DFT results

excess chlorine atom in a-W$_{64}$B$_{20}$N$_{16}$, in one cell, at the highest saddle of the easiest endless path, with nearby atoms W 2.22, W 2.27, W 2.31, W 2.44, N 2.53, N 2.55, W 2.57 Å away, without zero-point energy
functional: RPBE on rescaled r²SCAN geometries
remark: not checked against measurements; an unconverged hop may be higher; for H in metallic glasses such barriers are mostly above the measured ones; a learned potential made the glass
permeation activation energy E$_P$ per atom with respect to Cl$_2$ gas: 5.88 eV

GaAs (gallium monoarsenide), antimony on the gallium site (SbGa), total magnetization (μB): 1 for q = +1, 0 for q = 0
functional: HISS
remark: this method missed its lab check
E(0/+1) - E$_{VBM}$: 1.35 eV
E$_{CBM}$ - E(0/+1): 0.37 eV

corundum (aluminium oxide), nitrogen-zirconium pair (NO–ZrAl), charge +1, spin 1/2, about C1 symmetry, nucleus: Al with 5 O at 1.81 to 2.03 Å and 1 N at 1.93 Å, 1.93 Å from the atom with the most spin
functional: r²SCAN on HSE06 geometries
N↑ − N↓ in the atom's Voronoi cell: -0.002 electrons

Cl-covered Au(100) at a coverage of 3.0 Cl atoms/nm², starting from the clean surface, reaction Cl(g) → Cl(surface), cell area 1.34 nm²
functional: RPBE//r²SCAN+rVV10
remark: r2SCAN+rVV10 missed its lab check
mean energy change of the reaction on going from zero to this coverage: -2.14 eV

HfSiO4 (I41/amd), Co on Hf's site, charge -1, spin 2, about C2v symmetry, nucleus: Si with 4 O at 1.63 to 1.64 Å, 3.61 Å from the atom with the most spin, mean of 2 alike
functional: PBEsol on HSE06 geometries
remark: the isotropic part lacks core polarization
²⁹Si a$_{iso}$: -4.51 MHz
anisotropic HF interaction constant b for ²⁹Si (defined by A∥ = a + 2b): -0.85 MHz

added Ir atom in a-Y$_2$O$_3$, +2 charge state, Fermi level at the middle of the gap, averaged over supercells using the most stable site in each
functional: DD-PBE0 on r²SCAN geometries
remark: not checked against measurements; a learned potential made the glass; the glass settled further in some cells
dissolution energy with respect to a free Ir atom: -5.12 eV

luzonite Ga$_3$AlAs$_4$ (P$\bar{4}$3m), nickel on the aluminum site (NiAl), ordered phase of the alloy
functional: r²SCAN with HSE06 band edges
remark: less sure for a partly filled d or f shell; a charge may not be stable; this method missed its lab check
E(-2/-1) - E$_{VBM}$: 1.39 eV
E$_{CBM}$ - E(-2/-1): 0.29 eV

O$_2$ on the fully Ge–Cl terminated Ge(111) surface, undissociated, 0.80 molecules/nm²
functional: RPBE-D3//r²SCAN+rVV10
remark: not checked against measurements
adsorption energy (negative if bound): -0.07 eV

reactant complex of the gas-phase protolysis Pt(MeCp)(CH3)2(OH) + H2O → Pt(MeCp)(CH3)(OH)2 + CH4, spin singlet
functional: PBE0-D3(BJ)//ωB97X-D3(BJ)
remark: not checked against measurements
H(298 K) − ΣH(free reactants, 298 K): -41.4 kJ mol⁻¹

reaction Zr(CH3O)(MeCp)2(CH3)* → Zr(CH3O)(MeCp)(CH3)* + (MeCp)* on Al-terminated D023-ZrAl3(110)
functional: harmonic transition-state theory on RPBE//rev-vdW-DF2
remark: the saddle is mainly another motion than the bond's breaking
log10(k$_{rev}$/s⁻¹) at 300 °C, per site at unit coverages: -2.9
reactive sticking coefficient at 300 °C (log10): -19.2

Ta5N6 (P63/mcm), Sn on N's site
functional: r²SCAN
remark: not checked against measurements; the ideal crystal is unstable in this method
Sn impurity formation energy, referenced to bulk Sn and N$_2$: 6.81 eV

NbSi$_2$ (niobium disilicide) (P6$_2$22), cobalt on the niobium site (CoNb)
functional: RPBE on r²SCAN geometries
μ(Co): 0 Bohr magnetons

layered Ruddlesden-Popper perovskite Ca$_4$Ti$_3$O$_{10}$, (001) film at +2% biaxial strain, space group Pc, the ideal Ruddlesden-Popper cell's axes a ≤ b
functional: LDA
remark: the same calculation in r2SCAN+rVV10 missed its lab check; the Ruddlesden-Popper cell can't hold tilts that may lower it; the cell is polar, so this may be a frozen ferroelectric's response; r2SCAN+rVV10 missed a lab check of how strain shifts anatase's soft mode
soft TO mode frequency for E ∥ a: 64 cm^-1
b-axis soft-mode frequency: 64 cm^-1
wavenumber of the soft transverse optical phonon polarised along c: 353 cm^-1
soft-mode dielectric strength normalised to the sum over all polar phonons (E ∥ a): 0.17
fraction of the b-axis ionic permittivity due to the soft mode: 0.17
Δε$_{soft}$/ε$_{ion}$ along c: 0.22

bixbyite indium sesquioxide, silicon-zinc pair (SiIn–ZnIn), charge 0, on the In site with 6 O at 2.13 to 2.23 Å, atom: Si with 4 O at 1.65 to 1.70 Å, part of the defect
functional: HSE06 ΔSCF on r²SCAN geometries
remark: such values missed their lab check; the frozen core may make Si's shifts 10 to 20% too large
Si 2p XPS chemical shift vs. Si on the In site (q = +1): -0.90 eV

the second transition state in the aqueous cleavage of the Si-B bond of SiH2(OH)-BH3⁻ (a cluster model of boron-doped silicon) by NH2O⁻, 3 further explicit waters, etchant at 1 mol/L, direct path with no adduct; at this point: Si-O forms and Si-B breaks
functional: ωB97M-V/SMD//B3LYP-D4
remark: continuum solvation is poor at so high a charge
Wiberg bond index of the Si–B bond to the leaving group: 0.22
IAO charge on the central Si atom: 1.23 e
IAO charge on the leaving B: -0.34 e
Wiberg bond index (WBI) for the incipient Si–O bond: 0.05

vitreous La$_2$Si$_2$O$_7$, one He atom, lowest-energy interstitial site of one cell, centre 2.55 Å from the nearest pristine host atom, shortest contact with the host He···O 2.59 Å, static configuration
functional: r²SCAN+rVV10
remark: a learned potential made the glass
ω$_{harm}$ of the guest (highest mode, fixed host): 290 cm^-1
rigid-host harmonic frequency ω of guest mode 2 (in descending order of frequency): 230 cm^-1
harmonic vibrational frequency of the guest's 3rd highest mode with the glass atoms frozen: 190 cm^-1